Computed values

tetragonal Al2AuNi2 [P4/mbm] was studied in DFT-r2SCAN, where its principal EFG component Vzz at the Ni site equals -1.78 ×10²¹ V/m², its nickel electric field gradient (EFG) asymmetry parameter equals 0.95, its absolute value of eQV_zz/h at the nickel nucleus equals 6.97 MHz, its highest NQR transition frequency for Ni equals 3.98 MHz, its principal EFG component Vzz at the Al site equals 2.61 ×10²¹ V/m² and its aluminum electric field gradient (EFG) asymmetry parameter equals 0.65.